First-principles data

BiSBr (space group P2$_{1}$/m, monoclinic) by r2SCAN+D3(BJ) → electron effective mass 0.35 m₀
Pt$_{4}$SnGe$_{3}$Se$_{4}$ (space group P1, triclinic) by r2SCAN meta-GGA → electron effective mass 0.17 m₀
LiTlCl4 (space group C2/m), sheet, 2 layers by r2SCAN+D3(BJ) → electron effective mass 0.54 m₀
Ba$_{2}$HfZrSn$_{4}$O$_{14}$ (space group C2, monoclinic) by HSE06 hybrid DFT → electron effective mass 0.44 m₀
Cd3Hg2S4Se (space group I-4m2) by r2SCAN meta-GGA → electron effective mass 0.07 m₀
SnSSe (space group P63mc) by DFT-LDA → electron effective mass 0.32 m₀
Al$_{4}$InGaP$_{4}$As$_{2}$ (space group Cm, monoclinic) by DFT (PBEsol) → electron effective mass 0.33 m₀
SrPb2Te3 (space group C2/m) by HSE06 hybrid DFT (remark: doubtful) → electron effective mass 0.17 m₀
Be$_{3}$ZnTeS$_{3}$ (space group R3m, rhombohedral) by DFT (PBEsol) → electron effective mass 0.35 m₀
YAgSSe (space group P2$_{1}$, monoclinic) by DFT (PBEsol) → electron effective mass 0.39 m₀
Cs2SnCl2I2 (space group I4/mmm) by r2SCAN meta-GGA → electron effective mass 0.28 m₀
K3Na3AsP2H3 (space group R3) by DFT (PBEsol) → electron effective mass 0.24 m₀
Ba$_{2}$ZnO$_{3}$ (space group C2/c, monoclinic) by r2SCAN meta-GGA → electron effective mass 0.38 m₀
CsKPdH$_{2}$ (space group I4mm, tetragonal) by HLE17 → electron effective mass 0.51 m₀
La$_{2}$TaNbO$_{8}$ (space group Cm, monoclinic) by r2SCAN meta-GGA → electron effective mass 1.13 m₀
In3SbS6 (space group P21/m) by DFT (PBEsol) → electron effective mass 0.36 m₀
Sn$_{2}$Zr$_{3}$Se$_{8}$ (space group C2/m, monoclinic) by r2SCAN+SOC → electron effective mass 0.43 m₀
Ba2CN2BrI (space group P1) by HSE06 hybrid DFT → electron effective mass 0.43 m₀
MgAg$_{2}$SiTe$_{4}$ (space group I$\bar{4}$2m, tetragonal) by r2SCAN meta-GGA → electron effective mass 0.15 m₀
In$_{5}$Ga$_{3}$Te$_{4}$Se$_{4}$ (space group Cm, monoclinic), nanosheet, N = 2 layers by rVV10 → electron effective mass 0.32 m₀
AlAsSiS (space group P3m1, trigonal) by HSE06+D3 → electron effective mass 0.56 m₀
Na$_{5}$AgAs$_{2}$S$_{8}$ (space group Pm, monoclinic) by r2SCAN meta-GGA (remark: doubtful) → electron effective mass 0.46 m₀
Sn$_{3}$GeSSe$_{7}$ (space group Cm, monoclinic), nanosheet, 1 ML by r2SCAN+D3(BJ) (remark: doubtful) → electron effective mass 0.35 m₀
Lu$_{5}$Sc$_{3}$C$_{6}$ (space group P1, triclinic) by r2SCAN-L (remark: doubtful) → electron effective mass 0.24 m₀
Cs2Rb2AgAu3S2Se2 (space group P1) by HSE06 hybrid DFT (remark: doubtful: the cells may differ in a second way, such as a distortion that only some of them made, so their differences needn't come from the stated change) → electron effective mass 0.43 m₀
LaYTa2O8 (space group C2) by DFT (PBEsol) → electron effective mass 1.33 m₀
Cu2AlGaO4 (space group Imm2) by DFT (PBEsol) → electron effective mass 0.55 m₀
ordered InTe$_{0.5}$S$_{0.5}$ (space group Pmn2$_{1}$, orthorhombic) by AM05 (remark: doubtful: the k-points may have missed a band edge, or a crossing of bands) → electron effective mass 0.24 m₀
In3Al2B3P8 (space group P222) by MGGAC → electron effective mass 0.29 m₀
RhTeBr (space group P2$_{1}$/m, monoclinic), nanosheet, N = 2 layers by r2SCAN+D3(BJ) → electron effective mass 0.27 m₀
BaSr2Zn3O6 (space group C2) by DFT (PBEsol) → electron effective mass 0.36 m₀
LiAgIn$_{4}$Se$_{6}$I$_{2}$ (space group P1, triclinic) by r2SCAN meta-GGA → electron effective mass 0.20 m₀